Computed values

AgBSSe in I2$_{1}$2$_{1}$2$_{1}$ by GGA-PBEsol -> theoretical band gap 1.57 eV
Au$_{2}$Al in Fm$\bar{3}$m by BLYP -> theoretical band gap 0.00 eV [measured: Au2Al (phase not stated): band gap = 0 eV (metallic, no gap)]
BaAu3In in I4mm by rev-vdW-DF2 -> theoretical band gap 0.00 eV
BiSbO$_{4}$ in I4$_{1}$/a by DD-r2SCANH -> theoretical band gap 4.29 eV
Na2Li2TiO4 in C2/m, on the lattice of Na2Li2HfO4 by GGA-PBEsol -> theoretical band gap 2.66 eV
K3TaSeTe3 in R3m by DSH -> theoretical band gap 2.71 eV
ZrNi$_{3}$Si$_{2}$ in P6/mmm by HISS -> theoretical band gap 0.00 eV
CaTl$_{2}$I$_{4}$ in C2/m by DD-PBE0 -> theoretical band gap 3.61 eV